one In_N substitutional defect at 0.8 Å depth under the ε-TaN(10-11) surface with N termination, In relaxes off the site; rev-vdW-DF2; In height above the topmost atoms of the clean surface: 1.05 Å; Δr(In) relative to the lattice site: 1.94 Å; In–N nearest-neighbour distance: 2.42 Å; In–Ta nearest-neighbour distance: 2.87 Å; Bader charge of the indium atom: 0.01 e; maximum host-atom displacement: 0.14 Å